First-principles data

According to r2SCAN+U, SrLa2Co3O9 (C2/c) has a volume per atom of 12 A^3/atom. At the r2SCAN level, the 99Ru Mössbauer spectrum of RhRuZrHf (F-43m) shows a δ(Ru) relative to metallic Ru of 0.03 mm/s and a quadrupole coupling eQV_zz at the Ru site of 0.00 mm/s. At the r2SCAN level, SnPd8Ge2 (Immm) shows an imaginary part of the dielectric constant due to interband transitions at 0.5 eV of 49, an imaginary part of the dielectric constant due to interband transitions at 0.75 eV of 45, an imaginary part of the dielectric constant due to interband transitions at 1 eV of 42, an imaginary part of the dielectric constant due to interband transitions at 1.25 eV of 37, an imaginary part of the dielectric constant due to interband transitions at 1.5 eV of 26 and an imaginary part of the dielectric constant due to interband transitions at 2 eV of 19. At the r2SCAN level, Zr6HfMg (P4/mmm) shows an imaginary part of the dielectric constant due to interband transitions at 0.5 eV of 84, an imaginary part of the dielectric constant due to interband transitions at 0.75 eV of 62, an imaginary part of the dielectric constant due to interband transitions at 1 eV of 47, an imaginary part of the dielectric constant due to interband transitions at 1.25 eV of 40, an imaginary part of the dielectric constant due to interband transitions at 1.5 eV of 33 and an imaginary part of the dielectric constant due to interband transitions at 2 eV of 23. At the r2SCAN level, CaFe2C2 (Fddd) shows an incompressibility of 209 GPa. According to r2SCAN, GaMn4MgC2 (P-6m2) has a dip position in the reflection spectrum of 410 nm and a minimum reflectance of the dip of 41 %. According to r2SCAN, Co2ZrSiB (I4mm) has an ε_1 at 633 nm of -1.9 and an imaginary part of the dielectric constant at a wavelength of 633 nm of 17. According to HSE06, OsAgCa2O6 (R3) has a magnitude of the largest Os magnetic moment within atomic spheres of 0.44 μB. According to r2SCAN+rVV10 shifted to the HSE06 gap, CaCl2-type calcium dibromide has a direct-transition absorption onset at α = 1 × 10⁴ cm⁻¹ of 6.28 eV, a computed energy difference ΔE (absorption onset minus band gap) of 0.35 eV, a direct-transition absorption onset at α = 10 × 10⁴ cm⁻¹ of 6.69 eV, an α at 589 nm (direct transitions only) of 0.00 per μm and a limiting efficiency of a 0.5-micrometre-thick solar cell based on the direct absorption spectrum of 0.0 %. According to r2SCAN, Ga5AgRh4 (P4/mmm) has a L* value of 78, an a* value of 2, a CIELAB b* of 7 and a C* of 7. According to r2SCAN+rVV10, NH4TlCl4 (I41/a) has an electric field gradient V_zz at Tl of 7.99 ×10²¹ V/m², an asymmetry parameter of the electric field gradient at Tl of 0.00, an electric field gradient V_zz at N of 0.081 ×10²¹ V/m², an asymmetry parameter of the electric field gradient at N of 0.00, an absolute value of eQV_zz/h at the nitrogen nucleus of 0.040 MHz and a position of the highest-frequency peak in the nitrogen NQR spectrum of 0.030 MHz. According to r2SCAN, AlZn8Cu2 (C2/m) has a density of states at the Fermi level of 0.26 per eV per atom.